[r2SCAN meta-GGA] Σ59 (7-13)[11-2] symmetric tilt grain boundary in diamond-cubic Ge: shortest Ge-Ge distance = 2.37 Å